DFT results

When ordered In₀.₂Ga₀.₈P₀.₄Sb₀.₆ (Imm2, No. 44) is calculated with r2SCAN (remark: doubtful: the gap is so narrow that the bands may be inverted), the conduction-band effective mass is 0.04 m_e.
When Cd3Zn2S3Se2 (R3m) is calculated with r2SCAN, the conduction-band effective mass is 0.14 m_e.
We ran PBE on Mg₃O₅Si (P4/nmm, No. 129) and found that its conduction-band effective mass is 0.37 m_e.
When a free-standing 2D crystal of ordered PbSe₀.₅S₀.₅ is calculated with PBEsol, the conduction-band effective mass is 0.13 m_e.